Calculated properties

According to HSE06, a (110)-oriented tetragonal MoIr3Al2 surface in P4/mmm, #123 (10.2 Å thick film) has a work function of 4.79 eV. At the GW (G₀W₀@r2SCAN) level, Si substituting for O in tetragonal BaO2 in I4/mmm (1 in 16) (remark: doubtful) shows a theoretical widest gap near the Fermi level of 2.056 eV. At the GGA-PBEsol level, a (10-10)-oriented hexagonal NdPtIn surface in P-62m, #189 (6.5 Å thick film) shows a mean distance to the nearest neighbour of 2.809 Å, a distance between the film's outermost nuclei of 5.131 Å and a shortest distance between two atoms of 2.727 Å. At the r²SCAN level, rhombohedral FeCo2 in R3m, #160 shows a density of states within about 0.4 eV of the Fermi level of 0.780 states/eV per atom, a spin polarisation near the Fermi level of -67.48 % and a largest spin moment on one atom of 3.134 μB. According to GGA-PBEsol, rhombohedral Hf3Ta3ZrV2 in R3, #146 has a density of 12.81 g/cm³, a mean distance to the nearest neighbour of 2.731 Å, a lattice constant a of 8.078 Å, a lattice constant c of 8.748 Å, a mean distance from Zr to its 11 nearest neighbours of 3.065 Å and a mean distance from V to its 11 nearest neighbours of 2.923 Å. According to HLE16, monoclinic AsTe2 in P2_1, #4 has a theoretical widest gap near the Fermi level of 0.279 eV and a theoretical gap between filled and empty levels of 0.279 eV. At the MACE-MPA-0+D3(BJ) (machine-learned potential) level, rhombohedral ordered Cd0.375Zn0.625Se0.5Te0.5 in R3m, #160 shows a bulk modulus of 48 GPa. At the r²SCAN level, a (100)-oriented tetragonal CaRu2C2 surface in I4/mmm, #139 (3.8 Å thick film) shows a work function of 4.24 eV. According to GGA-PBEsol, a (110)-oriented cubic Cs2InCrI6 surface in Fm-3m, #225 (8.3 Å thick film) (remark: not the ground state) has an ionization energy of 5.57 eV. At the LDA level, orthorhombic Na2PtSe2 in Cmc2_1, #36 shows a theoretical band gap of 0.75 eV. According to WC, a (10-10)-cut slab of YZn2Ga (approximately 7 Å thick, indexed in the unit cell of the ordered structure) has a work function of 3.18 eV. At the GGA-PBEsol level, tetragonal Sr2Pd3ZnSi4 in P-4m2, #115 shows a density of states within about 0.4 eV of the Fermi level of 0.404 states/eV per atom, a shear modulus (Hill average) of 42.77 GPa, a Young's modulus (Hill average) of 112.6 GPa, an elastic constant C11 of 166.9 GPa, an elastic constant C12 of 47.01 GPa and an elastic constant C13 of 87.11 GPa. According to r²SCAN, tetragonal FeRh4 in I4/mmm, #139 (remark: not the ground state) has a density of states within about 0.2 eV of the Fermi level of 1.176 states/eV per atom, a spin polarisation near the Fermi level of -10.20 % and a largest spin moment on one atom of 3.289 μB. At the HSE06 level, the (010) surface of Zr2NiS4 in Cm (9.1 Å film) shows a surface energy of 0.90 J/m². According to r²SCAN, a free-standing 2D crystal of orthorhombic CrSCl in Pmmn, #59 (N = 2 layers) has an electron affinity of 5.83 eV. At the TM level, orthorhombic Mg5In in Amm2, #38 (remark: doubtful: it includes the strain energy of another functional's geometry) shows a formation energy of -0.04 eV per atom. At the LDA level, hexagonal LaNiGe in P6_3/mmc, #194 shows a density of states within about 0.2 eV of the Fermi level of 1.032 states/eV per atom. At the r2SCAN+rVV10 level, a Sn_Al center (next to 6 Al and 6 Cr) in hexagonal HfCrAlC in P-6m2, #187 (substitution level 1/8) shows a density of states within about 0.4 eV of the Fermi level of 0.353 states/eV per atom, a spin polarisation near the Fermi level of 15.41 %, a net spin moment of the cell of 15.12 μB and a largest spin moment on one atom of 2.009 μB. According to vdW-DF-cx, a (100)-oriented tetragonal WCo2Ni surface in I-4m2, #119 (7.1 Å thick film) has a magnetic moment of 0.36 μB per atom. According to r²SCAN, In3AsS2 in Immm has a lattice constant a of 3.967 Å, a lattice constant b of 5.631 Å and a lattice constant c of 12.07 Å. At the GGA-PBEsol level, a (10-10)-oriented hexagonal Mn3Sn surface in P6_3/mmc, #194 (13.9 Å thick film) (remark: doubtful) shows a mean distance to the nearest neighbour of 2.433 Å, a distance between the film's outermost nuclei of 12.75 Å and a shortest distance between two atoms of 2.280 Å. According to GGA-PBEsol, tetragonal ZrAg2In in P4mm, #99 has a volume of 19.0 Å³ per atom. At the r²SCAN level, the (001) surface of TaTi4C5 in I4/m (6.5 Å film) shows a surface energy of 1.78 J/m². At the vdW-DF2 level, a H_O center (next to 2 Ta) in trigonal Ba3ScTa2O9 in P-3m1, #164 (substitution level 1/18) shows a density of states within about 0.4 eV of the Fermi level of 0.315 states/eV per atom. At the GGA-PBEsol level, a (110)-oriented orthorhombic K3NbSe2Te2 surface in Fmm2, #42 (20.2 Å thick film) shows an ionization energy of 5.16 eV. According to optB88-vdW, a V_Si^{0} center in tetragonal Pd5SnSi in P4/mmm, #123 (28-atom supercell, elemental reference states) (remark: doubtful: it includes the strain energy of another functional's geometry) has a formation energy of 3.13 eV. According to PET-OMat-S (machine-learned potential), monoclinic ScHf5C6 in C2/m, #12 has a shear modulus (Hill average) of 142.2 GPa, a Young's modulus (Hill average) of 351.4 GPa, a Poisson's ratio (Hill average) of 0.236, a longitudinal speed of sound in a polycrystal of 6.077 km/s, a transverse speed of sound in a polycrystal of 3.574 km/s and an elastic Debye temperature of 507.5 K. According to GGA-PBEsol, a (100)-oriented K2NiF4-type Ca2SiO4 surface (7.1 Å thick film) has a theoretical smallest direct gap of 3.464 eV. According to SCAN+rVV10, a (110)-oriented inverse Heusler Mn2CoSb surface (6.3 Å thick film) (remark: doubtful) has a work function of 4.48 eV. According to HSE06, a neutral W vacancy (site 2 of 4) in VW7 in P4/mmm (32-atom cell) has a density of states within about 0.4 eV of the Fermi level of 0.391 states/eV per atom. According to r²SCAN, an In_Sb^{0} center in hexagonal Ti4InSbN2 in P-6m2, #187 (32-atom simulation cell) has a mean outward shift of the defect site's first shell of neighbours of 0.018 Å and a largest shift of a host atom of 0.043 Å. According to HSE06, FeMoCo16 in C2/m has a density of states within about 0.4 eV of the Fermi level of 0.360 states/eV per atom, a spin polarisation near the Fermi level of -9.37 % and a largest spin moment on one atom of 3.273 μB.